{"formula": "isolated slab with 6 metal-atom layers built from bulk P21/c HfO₂ in the (1̄11) orientation", "case": "bare slab, 1 Mg_Hf + 1 V_O per 44 Å² cell, Mg in the middle layers", "xc": "r2SCAN+rVV10", "remark": "not checked against measurements", "layer-resolved mean bond-vector change on doping, cation layer 1 from either surface, face-averaged [Å]": 0.05, "layer-resolved mean bond-vector change on doping, cation layer 2 from either surface, face-averaged [Å]": 0.08, "layer-resolved mean bond-vector change on doping, cation layer 3 from either surface, face-averaged [Å]": 0.23}
{"formula": "amorphous Ga-Zn-O with Ga:Zn = 2:1", "case": "O atom (bonded to 1 Ga and 2 Zn at 1.79 to 2.00 Å), defect-free, melt-quenched sample 3", "xc": "LAK on r2SCAN geometries", "remark": "such values missed their lab check; a learned potential made the glass; the sign means little, as η is near 1", "¹⁷O quadrupole coupling constant (C_Q) [MHz]": -4.24}
{"formula": "the reaction Ni(CH2CHCH2)(Cp)* → Ni(CH2CCH2)(Cp)* + H* on Ni-terminated δ-Ni2Si(100) (axes b < a < c) precovered with 2.9 N(CH3)2 per nm²", "case": "1.05 nm² cell", "xc": "harmonic transition-state theory on optB88-vdW//rev-vdW-DF2", "remark": "the same calculation in rev-vdW-DF2 missed its lab check on clean surfaces' barriers; the layer rearranges into a higher form than its reference, and a lower one may exist; may be too fast, as any rise to the separated fragments isn't counted", "log10 of the reactive sticking probability at 300 °C, assuming no blocking by the layer": -5.1}
{"formula": "pre-reactive complex for gas-phase ligand exchange between GeCl₃CH₃ and Al(CH₃)₃ to form GeCl₂(CH₃)₂ and Al(CH₃)₂Cl", "case": "spin multiplicity 1", "xc": "ωB97X-D3(BJ)", "scissile Ge–Cl bond distance [Å]": 2.16, "Mayer bond order of the Ge–Cl bond broken in the reaction": 0.91, "scissile Al–C bond distance [Å]": 1.97, "Mayer bond order of the Al–C bond broken in the reaction": 1.05, "Ge–C distance (bond formed in the reaction) [Å]": 3.80, "Ge-C Mayer bond order (bond formed by the reaction)": 0.00}
{"formula": "additional nickel atom in the amorphous La₂O₃ matrix", "case": "averaged over the lowest-energy site in each cell", "xc": "PBEsol on r2SCAN geometries", "remark": "not checked against measurements; a learned potential made the glass; charge or spin leaves the guest in some cells", "transition level ε(+/0) measured from the VBM [eV]": 2.01}
{"formula": "hydroxylated α-phase Al₂O₃(0001) at 5.1 terminal plus 5.1 bridging OH per nm²", "case": "reaction O-H* + MgCp2 → O-Mg(C5H5)* + CpH (first ligand exchange), 1.37 nm² supercell", "xc": "r2SCAN+rVV10", "remark": "other bonds change too", "vacuum-referenced highest occupied level of the reacted slab once any volatile product has desorbed [eV]": -5.65, "energy of the slab's lowest unoccupied state relative to the vacuum level after reaction and removal of any gas-phase product [eV]": -1.59, "Δμ_z per cell (z outward, surface after the step minus surface before, any gaseous product removed) [e Å]": 0.58}
{"formula": "CH₃OH/Rh(211) precovered with hfac at a density of 1.7 nm⁻²", "case": "1.78 nm² cell, hfac: hexafluoroacetylacetonate", "xc": "r2SCAN+rVV10//rev-vdW-DF2", "remark": "the same calculation in rev-vdW-DF2 missed its lab check on clean surfaces; the layer has a lower arrangement that the search missed; the search may have missed a lower arrangement of the layer; the slab's lower magnetic state isn't used", "chemisorption or physisorption energy (negative if bound) [eV]": -1.39}
{"formula": "bond scission in adsorbed SiH₃F yielding SiH₃* + F* on the Ni/Si termination of NiSi(010) (Miller indices for b < a < c)", "xc": "harmonic transition-state theory on RPBE//rev-vdW-DF2", "log10(k_f/s⁻¹) at 200 °C": 5.1, "log10(k_f/s⁻¹) at 300 °C": 6.4, "log10(k_f/s⁻¹) at 400 °C": 7.4, "log10 of the reactive sticking coefficient at 300 °C": -7.7}
{"formula": "amorphous In-Zn-O with In:Zn = 1:1", "case": "In atom (bonded to 6 O; 3.64 Å from the defect) at an O vacancy holding one H (charge +1; as H on metal; the missing O was bonded to 2 In and 2 Zn; nearest metals Zn at 1.9 Å, In at 2.1 Å, In at 2.2 Å, Zn at 2.3 Å and Zn at 3.0 Å)", "xc": "HSE06 on r2SCAN geometries", "remark": "such values missed their lab check, which had only other elements; a learned potential made the glass", "quadrupole coupling constant C_Q of ¹¹⁵In [MHz]": 152}
{"formula": "heavily In-doped Si₃Ge (P-4m2) with 0.521% substitution on the Si sublattice (1.9×10²⁰ cm⁻³)", "case": "ordered alloy, neutral dopant supercell, mm2 site bonded to 2 Si and 2 Ge, cell not relaxed after doping (undoped r2SCAN lattice), no spin-orbit", "xc": "LAK on r2SCAN geometries", "remark": "not checked against measurements; another form is close in energy, and other methods may prefer it; the Fermi level is uncertain", "height of the valence-band maximum (VBM) above the Fermi energy [eV]": 0.074, "energy difference between the conduction band edge and the Fermi level (E_c − E_F) [eV]": 0.927}
{"formula": "Mn on the Al sublattice at the Σ7 (321)[1̄11] symmetric tilt GB of CsCl-ordered NiAl", "case": "solute on the Al site 1.1 Å away from the interface plane, boundary area of 0.92 nm² per solute atom", "xc": "DFT-r2SCAN", "remark": "not checked against measurements", "segregation energy E_seg (zero: solute substituting in bulk NiAl, negative: bound) [eV]": -0.11}
{"formula": "aqueous oxidation of the Ge-Si bond of Ge(OH)-Si at a corner of a ten-atom cage cut from silicon and capped with H, as on a (111) face, with Si elsewhere (a cluster model of SiGe) by HO2⁻", "case": "reactants plus 3 explicit H2O, etchant conc. 1 M, multistep oxidative route", "xc": "ωB97M-V/SMD//B3LYP-D4", "remark": "this method missed its lab check; the change with temperature is unreliable; ωB97M-V's barriers for Ge and SiGe are far above those from measured etch rates", "ΔG‡ at 80 °C (maximum rise in G from the reactants or any prior minimum) [kJ mol⁻¹]": 40.3, "log10 of the reaction rate per bond in 1/s from the Eyring equation at 80 °C with 1 M etchant": 6.9}
{"formula": "amorphous SiO2 with 1.4 free OH per nm²", "case": "ligand transfer O* + SOF2 → O-SOF* + F*, which hands F to a top Si atom (originally bonded to 4 O), 1.45 nm² cell", "xc": "transition-state theory on RPBE//r2SCAN+rVV10", "remark": "not checked against measurements; one patch of a glass that a learned potential made; the site is in a strained three-membered ring; the surface is metastable, as it has a lower form", "log10(rate/s⁻¹) per free site, from the gas at 1 Torr and 150 °C": -18.6, "log10(rate/s⁻¹) per free site, from the gas at 1 Torr and 250 °C": -15.0, "log10(rate/s⁻¹) per free site, from the gas at 1 Torr and 350 °C": -12.4}
{"formula": "amorphous In-Zn-O with In:Zn = 5:1", "case": "O atom (bonded to 4 In; 3.11 Å from the defect) at interstitial H (charge +1; as a hydroxyl; nearest metals Zn at 2.4 Å, In at 2.6 Å, Zn at 2.7 Å, In at 2.7 Å and In at 2.8 Å)", "xc": "DFT-r2SCAN", "remark": "not checked against measurements; a learned potential made the glass; without the cell's charged background, about 0.2 eV higher per unit of positive charge; with the core hole its sign may differ", "initial-state O 1s core-level shift (CLS) from the mean O binding energy in the defect-free film [eV]": 0.33, "initial-state O 1s core-level shift (CLS) from the same atom's binding energy in the pristine structure [eV]": 0.03}
{"formula": "H_i defect in amorphous Sn-Zn oxide, cation ratio Sn:Zn = 1:1", "case": "sample average, E_F set to the CBM, μ = ½E(H₂)", "xc": "DFT-r2SCAN", "remark": "a learned potential made the glass; not checked against measurements", "defect formation energy at the lowest-energy site, q = +1 [eV]": -1.38, "energy of formation at the most favourable site (charge -1, only the hydride included at -1) [eV]": 0.98}
{"formula": "pristine Si(001)(2×1)", "case": "band of the antisymmetric Si-Cl stretch of Cl bonded to Si (2 modes per cell) at the reacting site after the step SiHCl3(g) → SiCl3* + H* (at the two atoms of one dimer (bare Si and bare Ge)), cell area 2.4 nm²", "xc": "rev-vdW-DF2", "remark": "the product may have lower forms", "intensity-weighted band centre (harmonic) [cm^-1]": 540}
{"formula": "zinc-blende GaAs", "sg": "F-43m", "case": "As on Ga's site next to Ga on As's site, charge -1, spin 1/2, about C3v symmetry, nucleus: Ga with 4 As at 2.45 to 2.46 Å, 6.11 Å from the atom with the most spin, mean of 6 alike", "xc": "PBEsol on HSE06 geometries", "remark": "this charge is never the stable one", "local spin population from Voronoi analysis [electrons]": 0.011}
{"formula": "a-InGaZnO (In:Ga:Zn = 3:2:1)", "case": "O atom (bonded to 2 In, 1 Ga and 1 Zn at 1.88 to 2.65 Å), defect-free, melt-quenched sample 6", "xc": "r2SCAN with semicore states", "remark": "such values missed their lab check; a learned potential made the glass", "¹⁷O quadrupole coupling constant (C_Q) [MHz]": 4.53}
{"formula": "w-AlN", "case": "Al-site Ge next to a H interstitial, charge -1, spin 1/2, about Cs symmetry, nucleus: Al with 4 N at 1.87 to 1.90 Å, 6.23 Å from the atom with the most spin, mean of 2 alike", "xc": "DD-PBE0 on HSE06 geometries", "remark": "this charge is never the stable one; rough, as it's sensitive to the k-mesh; the isotropic part lacks core polarization", "²⁷Al Fermi contact coupling A_iso [MHz]": 7.43, "²⁷Al dipolar hyperfine coupling b (A_∥ = a_iso + 2b) [MHz]": 0.14}
{"formula": "diamond-cubic Ge", "sg": "Fd-3m", "case": "Co on Ge's site, neutral, 1 unpaired electron", "xc": "PBEsol (partly with r2SCAN force constants) + T-matrix and Boltzmann transport", "remark": "the same calculation in r2SCAN missed its lab check; leaves out scattering by the defect's spin or reorientation; from a small supercell, whose images affect the defect strongly; the host's gap nearly or wholly closes in this functional; sensitive to a small gap between the defect's levels", "phonon thermal conductivity at 300 K and a defect density of 1 × 10¹⁷ cm⁻³ [W/m-K]": 49.8, "κ_ph (T = 300 K, n_def = 1 × 10¹⁸ cm⁻³) [W/m-K]": 49.2, "κ_ph (T = 300 K, n_def = 1 × 10¹⁹ cm⁻³) [W/m-K]": 44.6, "phonon thermal conductivity at 300 K and a defect density of 1 × 10²⁰ cm⁻³ [W/m-K]": 29.5, "κ_ph (T = 300 K, n_def = 1 × 10²¹ cm⁻³) [W/m-K]": 13.1}
{"formula": "hydroxylated monoclinic ZrO₂(1̄11) surface (4.5 bridging OH/nm²)", "case": "surface Zr atom (bonded to 6 O, and to N of the adsorbate; 1.6 Å below the adsorbate-free surface's top heavy atom) beside intact adsorbed 1,2,4-triazole, coverage 0.75 × 10¹⁴ cm⁻²", "xc": "r2SCAN+rVV10", "d_min(Zr–O) [Å]": 2.05, "largest bonded Zr–O distance [Å]": 2.34, "r(Zr_surf–N_ads) [Å]": 2.42}
{"formula": "Ge dangling bond backed by Si_2Ge, with added H, in the interface region of SiO₂ on a strain-relaxed Si₀.₅Ge₀.₅(001) substrate", "case": "0.6 Å deep in Si₀.₅Ge₀.₅, measured from interface 2", "xc": "DFT-HSE06", "remark": "one site in one model; a lower structure may be missing; this method missed its lab check", "defect passivation energy with a reservoir of H₂ molecules and a mid-gap Fermi level in Si₀.₅Ge₀.₅ (negative for an exothermic reaction) [eV]": -0.90}
{"formula": "amorphous In-Ga-O with In:Ga = 2:1", "case": "O atom (bonded to 2 In and 1 Ga; 3.75 Å from the defect) at interstitial H (charge +1; as a hydroxyl; nearest metals Ga at 2.2 Å, Ga at 2.5 Å, In at 2.7 Å, In at 2.8 Å and Ga at 2.8 Å)", "xc": "DFT-r2SCAN", "remark": "such values missed their lab check; a learned potential made the glass", "¹⁷O quadrupole coupling constant (C_Q) [MHz]": 5.11, "EFG tensor asymmetry": 0.50}
{"formula": "TaF₅(ads) on bare monoclinic-phase HfO₂(1̄11)", "case": "non-dissociative adsorption, θ = 0.76 nm⁻²", "xc": "r2SCAN+rVV10", "remark": "at best metastable, as a reacted form is lower in r2SCAN+rVV10", "E_def(surface) [eV]": 1.52, "E(adsorbate in adsorbed geometry) − E(relaxed free adsorbate) [eV]": 2.17, "adsorbate-slab interaction energy, excluding deformation energies [eV]": -7.27, "nonlocal dispersion contribution to the adsorption energy [eV]": -0.42, "adsorption ΔZPE [eV]": 0.03, "ω_max of the adsorbate (harmonic) [cm^-1]": 804}
{"formula": "Lu-doped polar orthorhombic Hf₀.₅Zr₀.₅O₂ (Pca2₁) with Lu on 6.25% of cation sites and charge-compensating vacancies on 1.56% of O sites", "case": "(111) film, 0% biaxial strain, Hf₁₅Zr₁₅Lu₂O₆₃ SQS cell, homogeneous polarization switching via Pbcm with O crossing the cation planes", "xc": "DFT (LDA)", "remark": "not checked against measurements", "ΔE_sw (switching barrier) [meV per formula unit]": 154.4, "energy of the polarization-reversed state with respect to the starting state, for a fixed dopant arrangement [meV per formula unit]": 2.7, "half the switched polarization along c [μC cm⁻²]": 66.3}
{"formula": "monoclinic InGaZnO₄ (indium gallium zinc oxide)", "sg": "P2/m", "case": "Ga-site Al next to interstitial O, Ga and Zn ordered in rows, charge -2, C1 symmetry, local vibrational mode: the 2nd highest of 3 found about its light atoms", "xc": "PBEsol at r2SCAN's lattice", "remark": "its lab check passed, but had no case like this; the structure may be metastable in r2SCAN; may lie within the host's longitudinal optical band", "harmonic vibrational frequency [cm^-1]": 689}
{"formula": "cubic C", "sg": "Fd3̄m", "case": "interstitial C, charge -2, Cs symmetry, local vibrational mode: the highest of 3 found about its light atoms, mainly a stretch of C-C", "xc": "HSE06 at r2SCAN's lattice", "remark": "the structure may be metastable in r2SCAN", "harmonic vibrational frequency [cm^-1]": 1901}
{"formula": "HfZrO4", "sg": "Pc", "case": "La on Zr's site next to Sc on Hf's site, polar orthorhombic phase, Hf and Zr in alternate (001) planes, charge 0, atom: O with 1 O at 1.49 Å, 1 Sc at 2.14 Å, 1 Zr at 2.15 Å and 1 La at 2.55 Å, 2.1 Å from the defect", "xc": "r2SCAN ΔSCF", "remark": "such values missed their lab check; less sure, as charge may have moved towards the hole", "ΔE_B(O 1s) relative to the same site in the perfect lattice [eV]": 2.96, "O 1s core-level shift with respect to the site-averaged pristine bulk value [eV]": 2.74, "screening contribution to the O 1s binding-energy shift with respect to the corresponding site in the pristine crystal [eV]": 0.00}
{"formula": "single Re atom on freestanding 1T-HfS₂ monolayer with one S vacancy in the top S layer", "case": "adsorbed state reached from the upper face, periodic substrate layer of 47 atoms", "xc": "HSE06+rVV10 on r2SCAN+rVV10 geometries", "HOMO energy relative to the vacuum level on the atom's side [eV]": -5.88, "absolute LUMO level on the vacuum scale, atom side [eV]": -4.78}
{"formula": "4H-SiC", "case": "C-site B next to C-site S, ground-state configuration in each charge state", "xc": "DD-r2SCAN", "remark": "not checked against measurements", "lowest principal value of the elastic dipole tensor for q = -1, E_F = E_VBM (positive = expansive) [eV]": 21.0, "intermediate principal value of the elastic dipole tensor (positive = expansive) for charge state -1, Fermi level at the VBM [eV]": 24.2, "most positive principal value of the elastic dipole tensor for charge state -1, Fermi level pinned at the VBM (positive for an expansive defect) [eV]": 25.8}
{"formula": "cubic Mo", "sg": "Im3̄m", "case": "B_i-O_i defect pair, supercell with 108 lattice sites", "xc": "PBEsol on rescaled r2SCAN geometries", "remark": "not checked against measurements; the interaction reaches far, so further shells and periodic images may matter; only an order of magnitude, with no vibrational entropy", "log10 of the equilibrium association constant K = [XY]/([X][Y]) in dilute solution at 100 °C (pair and free-solute concentrations per host atom)": 7.5, "log10 of the equilibrium association constant K = [XY]/([X][Y]) in dilute solution at 400 °C (pair and free-solute concentrations per host atom)": 4.5}
{"formula": "Si₀.₅Ge₀.₅(100)-p(2×2) (clean, asymmetric-dimer model)", "case": "C atom (bonded to H and 2 C; C-C 1.38 to 1.43 Å) of intact adsorbed Ru(EtCp)2, coverage 0.82 × 10¹⁴ cm⁻²", "xc": "r2SCAN on r2SCAN+rVV10 geometries", "remark": "one random arrangement of the alloy; partly dissociated, with a bond stretched by over 18%; less sure, as electrons probably drifted into a level that the hole pulls down", "C Bader charge (core-hole state, incl. hole charge) [e]": -1.22, "Bader electron gain ΔN of the adsorbate in response to core ionization (overestimates the transferred charge)": 0.38}